compound	symmetry	case	theory	remark	result
nitrided GeO₂/Ge(001)	-	N atom (bonded to 3 Ge at 1.82 to 1.92 Å; 3.7 Å from the defect's centre; 0.9 Å into the amorphous GeO2 from the interface) at a Ge dangling bond (backed by three Ge) (charge -1; 0.5 Å into the Ge from the interface) in a stack	DFT-HSE06	one small model of the interface	ground-state intrinsic atomic orbital (IAO) charge on the nitrogen atom -0.96 e
4-atom Re nucleus on an Ir(111) substrate	-	prior to any reaction with the substrate	RPBE	the same calculation in r2SCAN+rVV10 missed its lab check	ΔE(upright or heaped − flat-lying) 0.99 eV
reaction Al(N(CH3)2)(dmap)* → Al(N(CH3)2)* + dmap* on Al/Cu-terminated η2-CuAl(001) (axes b < c < a)	-	dmap: 1-dimethylamino-2-propoxide	RPBE//rev-vdW-DF2	-	activation energy from the adsorbed reactant 1.56 eV
polar Pca2₁ phase of Hf₀.₇₅Zr₀.₂₅O₂ with 6.25 cat.% Al and compensating vacancies on 1.56% of O sites	-	mechanically free, single Hf₂₃Zr₇Al₂O₆₃ SQS, monodomain, long axis as 1, polarization as 3, sign of P taken from the fluorite reference	DFT-r2SCAN	not checked against measurements	d33 -1.3 pm/V; d31 -5.2 pm/V; d32 -1.8 pm/V; d15 -5.9 pm/V; d24 11.9 pm/V; d33,f (clamped film, along c) -3.09 pm/V
hydrogen interstitial defect in a-In-Hf-O, In/Hf = 5/1	-	155-atom supercell, sample 1	HSE06 (relaxed in HSE06) + transition-state theory with r2SCAN prefactors	a learned potential made the glass; the activation energy is too high, to judge by measurements on In-Ga-Zn oxides	activation energy of the defect's diffusivity at charge +1, 100 to 400 °C 1.27 eV; log10 of the Arrhenius prefactor of the diffusivity in cm²/s for charge +1 between 100 and 400 °C -1.3
polar Pca2₁ phase of HfO₂ with 12.5 cat.% Y and compensating vacancies on 3.12% of O sites	-	(001)-oriented film at -2% epitaxial strain, biaxial, one Hf₂₈Y₄O₆₂ special quasirandom structure, uniform switching in which polar layers become spacers and vice versa	r2SCAN+rVV10	includes an atom's hop to another site	cell volume per cation at the saddle point 32.77 Å3; calculated energy gap (at the transition state) 4.2 eV
(111) face of bare palladium	-	ordered monolayer of the thiol C12H26S (R-SH → RS* + ½ H2, R = dodecyl)	rev-vdW-DF2	not checked against measurements; r2SCAN+rVV10's magnetism here may be an artefact; a small difference, which magnifies errors	reaction energy ΔE_r per molecule inserted into the monolayer (from 3.81 to 4.36 molecules/nm², negative if downhill) -2.0 eV; reaction energy ΔE_r per molecule inserted into the monolayer (from 4.36 to 5.09 molecules/nm², negative if downhill) -1.1 eV
ferroelectric Pca2_1 Hf₀.₅Zr₀.₅O₂(001) film sandwiched between W(110) electrodes under short-circuit conditions	-	8 cation planes thick, ordered alloy, bcc W strained to fit the film, abrupt single-domain model, polarization counted from cubic fluorite, with 1/2 O removed for each outermost cation at its top interface, polarized toward the top interface	PBEsol on r2SCAN+rVV10 geometries	the same calculation in HSE06 missed its lab check	electron injection barrier at the electrode to which the polarization points 0.96 eV
Al(CH3)2Cl adsorbed on Al-terminated RuAl(100) precovered with 6.5 CH3 per nm²	-	1.07 nm² cell	optB88-vdW//rev-vdW-DF2	a rough estimate, and no saddle	molecular penetration barrier of the covering layer, gas-phase reference 0.20 eV
reaction Zr(CH3NCH2)* → Zr* + CH3NCH2* on Al-terminated D023-ZrAl3(110)	-	-	r2SCAN+rVV10//rev-vdW-DF2	the same calculation in rev-vdW-DF2 missed its lab check	activation energy from the adsorbed reactant 1.34 eV
bixbyite In₂O₃	Ia3̄	Au_In defect, S₆ site of the In sublattice, no net charge, 1x10^20 defects per cm^3	r2SCAN + T-matrix and Boltzmann transport	this method missed its lab check	κ_L at 200 K 18.8 W m-1 K-1; κ_L at 400 K 8.79 W m-1 K-1; κ_L at 600 K 5.98 W m-1 K-1
amorphous InGaZnO₄ slab bearing 6.9 OH per square nanometer of surface	-	band of the O-H stretch of OH bonded to Ga (2 modes per cell) at the reacting site before the step O-H* + O-AlCl2* → (O)2AlCl* + HCl (earlier: AlCl3 monomer binds at O-H and loses Cl as HCl), 1.2 nm² per periodic cell	r2SCAN+rVV10	not checked against measurements; one small patch, and a learned potential made the glass; other bonds also changed, which the equation doesn't show	infrared intensity per cell for polarization perpendicular to the surface 17 km/mol
reaction Ni(acac)* → Ni* + acac* on Al-terminated Ni2Al3(10-11)	-	acac: acetylacetonate	rev-vdW-DF2	the barrier may be too low, as DFT didn't follow the whole path; the barrier may be far too high, as the path may not begin at the reactant's lowest pose; an earlier saddle may be higher	Ni-O bond length in the transition state (breaking bond) 3.03 angstrom; rigid-slab imaginary frequency at the first-order saddle point, given as a positive number 31 cm⁻¹; total net Bader charge of the adsorbed species in the TS geometry -3.02 e; zero-point energy correction to the forward activation energy 0.01 eV
SiH₃N(CH₃)₂(ads) → SiH₂N(CH₃)₂(ads) + H(ads) on acac-precovered (1.9 nm⁻²) Ni/Si-terminated NiSi(111)	-	1.54 nm² cell, acac: acetylacetonate	rev-vdW-DF2	this method missed its lab check on clean surfaces' barriers; an adsorbed state may be short-lived; the saddle has no imaginary mode on a rigid slab	activation energy from the adsorbed reactant 0.35 eV
second transition state in the aqueous cleavage of the Si-Cl bond of Si(SiH3)3-Cl (a cluster model of silicon after a halogen's etch) by acid hydrolysis with H3O⁺	-	4 further explicit waters, etchant at 1 mol/L, associative path; at this point: Si-Cl breaks and 2 H transfers	B3LYP-D4/C-PCM	-	Si(central)–Cl(leaving) bond length 2.847 angstrom; absolute value of the imaginary frequency 387 cm⁻¹
ordered Mg₀.₇₅Cd₀.₂₅Te	P4̄3m	Arᵢ defect, ordered alloy	r2SCAN+rVV10	-	Q_Bader(Ar), q = 0 -0.17 e
sapphire (Al₂O₃)	-	N_O–Zr_Al pair, charge +1, spin 1/2, about C1 symmetry, nucleus: Al with 5 O at 1.81 to 2.03 Å and 1 N at 1.93 Å, 1.93 Å from the atom with the most spin	DFT-HSE06	the isotropic part lacks core polarization	isotropic ²⁷Al HFCC -23.0 MHz; ²⁷Al anisotropic hyperfine constant b (A∥ = a + 2b) 1.34 MHz
amorphous Si2N2O with 1.7 NH2, 3.4 OH and 3.4 NH per nm²	-	etch step (*NH)2(*O)Si(OH) + HF(g) → (*NH)2SiF(OH) + *OH (HF breaking the Si-O back bond), at the Si that starts bonded to O at 1.62, O at 1.66, N at 1.70 and N at 1.73 Å, whose 1.66 Å bond breaks, 1.18 nm² cell	transition-state theory on HSE06-D3(BJ)//r2SCAN+rVV10	r2SCAN+rVV10 missed its lab check on barriers; a higher saddle may lie on the way; its edge-sharing tetrahedra may be unusually reactive; one patch of a glass that a learned potential made; one site of one small amorphous model; the surface is metastable, as it has a lower form	base-10 logarithm of the reaction rate in s⁻¹ per unoccupied site, starting from the gaseous reactant at 1 Torr and 250 °C -8.0; base-10 logarithm of the reaction rate in s⁻¹ per unoccupied site, starting from the gaseous reactant at 1 Torr and 600 °C -3.7; log10(k/s⁻¹) for barrier crossing from the adsorbed state at 25 °C -19.9; log10(k/s⁻¹) for barrier crossing from the adsorbed state at 250 °C -5.8; log10(k/s⁻¹) for barrier crossing from the adsorbed state at 600 °C 1.7
individual Au atom on the (0001) surface of Re	-	-	RPBE	the same calculation in r2SCAN+rVV10 missed its lab check on metal adatoms	adatom adsorption energy, E_ads = E(slab+atom) − E(slab) − E(atom) -2.908 eV
o-HfO₂	Pca2₁	Zr_Hf–Hᵢ pair, charge +1, C1 symmetry, local vibrational mode: the 2nd highest of 3, a bend or wag of H across its bond to O	HSE06 at r2SCAN's lattice	-	mode frequency (harmonic) 979 cm⁻¹
gallium zinc oxide (amorphous, 1 Ga per 5 Zn)	-	Zn atom (neighbours O at 1.94, 1.96 and 2.02 Å; H at 1.73 Å; nearest metal Zn at 2.89 Å; 1.73 Å from the defect) at an O vacancy holding two H (charge +2; as one H on metal and a hydroxyl; the missing O was bonded to 4 Zn; nearest metals Zn at 1.9 Å, Zn at 2.0 Å, Zn at 2.4 Å, Zn at 2.7 Å and Zn at 3.5 Å)	r2SCAN ΔSCF	not checked against measurements; a learned potential made the glass; without the cell's charged background, about 0.2 eV higher per unit of positive charge	ΔBE(Zn 2p) relative to the Zn mean in the defect-free film 0.34 eV
w-AlN	-	Zr_Al–Nᵢ pair, charge -1, spin 1/2, about C1 symmetry, nucleus: Al with 4 N at 1.78 to 1.92 Å, 1.78 Å from the atom with the most spin	PBEsol on HSE06 geometries	this charge is never the stable one	quadrupole coupling constant C_Q(²⁷Al) 9.37 MHz; Voronoi spin population of the atom 0.012 electrons
hydroxylated α-cristobalite SiO₂(101) (single silanols, 4.9 OH/nm²)	-	reaction Ga-O-H* + SiH(NMe2)3 → Ga-O-SiH(NMe2)2* + HNMe2 (next cycle's ligand exchange; following O-H* + GaMe3 → O-GaMe2* + CH4 and then O-GaMe2* + H2O → O-GaMe(OH)* + CH4 and then O-GaMe(OH)* + H2O → O-Ga(OH)2* + CH4; the grafted Ga is bonded to one O and one OH of the surface), A_cell = 1.63 nm²	rev-vdW-DF2//r2SCAN+rVV10	not checked against measurements; includes a rearrangement after desorption; the by-product is still bonded; the starting surface has a lower form	desorption energy of the gas-phase product -0.27 eV
N1 Ta1	P6̄m2	bromine hopping between interstitial positions, kick-out geometry at rest (Br replaces N, which is ejected), at the highest saddle point of 3D diffusion, nearest neighbours 5 N + 5 Ta, N and Ta host atoms relaxed off their sites	DFT-r2SCAN	rough, from a coarse k-mesh	defect relaxation volume 28.7 Å3
a shorted capacitor of polar (Pca21) Hf0.5Zr0.5O2 (001) between O-ended IrO2(100) electrodes	-	8 cation planes thick, ordered alloy, rutile IrO2 strained to fit the film, abrupt single-domain model, polarization counted from cubic fluorite, with 1/2 O added and 1/2 H added for each outermost cation at its top interface	PBEsol on r2SCAN+rVV10 geometries	not checked against measurements; sensitive to spin; such voltages were far off in lab checks, mostly with the wrong sign	built-in bias V_bi (TE minus BE electron barrier, D = 0) 1.42 V
tetragonal-phase Hf₀.₅Zr₀.₅O₂ (P42/nmc) with substitutional nitrogen on 3.12% of the anion sublattice and 1.56% of oxygen sites left empty as compensating vacancies	-	ε_xx = ε_yy = +2% referred to the polar phase's (111) plane, this phase's own lowest-energy orientation, one SQS realization, Hf₁₆Zr₁₆O₆₁N₂	DFT (LDA)	not checked against measurements; the tetragonal cell is distorted, and is tetragonal only on average	mean electronic dielectric constant 5.43
rutile GeO₂	-	Ir_Ge defect, charge 0, spin 1/2, about D2h symmetry, nucleus: Ge with 6 O at 1.86 to 1.92 Å, 2.92 Å from the atom with the most spin, mean of 2 alike	DD-PBE0 on HSE06 geometries	-	germanium-73 quadrupole coupling constant (QCC) -23.3 MHz; Voronoi spin population of the atom -0.001 electrons
diffusion of the Cu self-interstitial in bulk θ-CuAl2	-	-	DFT-r2SCAN	this method missed its lab check	migration energy barrier 0.74 eV
diamond cubic Si	Fd3̄m	Ga_Si–S_Si pair, charge 0, spin 1/2, about C3v symmetry, nucleus: Si with 4 Si at 2.35 to 2.36 Å, 3.86 Å from the atom with the most spin, mean of 3 alike	PBEsol on HSE06 geometries	probably depends on the cell's size	Voronoi spin population of the atom 0.008 electrons
wurtzite GaN	-	Mo_Ga defect, charge +1, spin 1, about C3v symmetry, nucleus: N with 4 Ga at 1.93 to 1.96 Å, 4.49 Å from the atom with the most spin, mean of 6 alike	DFT-HSE06	-	smallest-magnitude principal value of the ¹⁴N hyperfine tensor 0.35 MHz; ¹⁴N HFC principal value A_ii (second largest in magnitude) 0.38 MHz; ¹⁴N hyperfine A-tensor eigenvalue with the largest absolute value 0.67 MHz; core contribution to A_iso(¹⁴N) -0.05 MHz
amorphous In-Ga-Zn oxide (In:Ga:Zn = 1:4:1)	-	O atom (bonded to 3 Ga; 2.82 Å from the defect) at an O vacancy (charge 0; the missing O was bonded to 2 Ga and 1 Zn; nearest metals Ga at 1.5 Å, Ga at 1.6 Å, Zn at 2.7 Å, Ga at 3.0 Å and Ga at 3.5 Å)	LAK on r2SCAN geometries	such values missed their lab check; a learned potential made the glass	C_Q (e²qQ/h) of ¹⁷O 5.85 MHz
V_O with added H near the a-ZrO₂/a-Al₂O₃ interface	-	z = 1.8 Å into amorphous ZrO₂, with z = 0 at interface 1	HISS	one site in one model; shallow levels aren't counted; the passivant doesn't stay bonded at the defect; its depth differs with its charge	stable charge state at the a-ZrO₂ VBM 3 e; stable charge q with the Fermi energy at the amorphous ZrO₂ conduction-band edge 1 e